Cu-doped Σ3 (110) twist grain boundary of bcc Mo, solute in place of Mo, solute density per area 1.19 nm⁻² by DFT (r2SCAN) -> smallest distance between an copper atom and any molybdenum atom 2.67 Å, QTAIM (Bader) atomic charge of the Cu solute -0.41 e, segregation-induced normal expansion of the grain boundary, relative to the undecorated boundary -0.03 Å